DFT results

crystal & case & method & mean bond distance of the stretching bonds [Å] & Cartesian spring constant between the bonded atoms along the internuclear axis [eV/Å²] \\
\hline
α-cristobalite SiO2(101) with 4.9 single silanols per nm² & band of the Hf-N stretch of N bonded to two C and Hf (mixed with the rock of CH3 bonded to C; one mode per cell) at the reacting site before the step O-Hf(NEtMe)(OH)2* + H2O → O-Hf(OH)3* + HNEtMe (earlier: Hf(NEtMe)4 binds at O-H and loses NEtMe as HNEtMe, then H2O replaces the grafted group's NEtMe with OH, releasing HNEtMe (twice)), 1.6 nm² cell & r²SCAN+rVV10 & 2.006 & 19.7 \\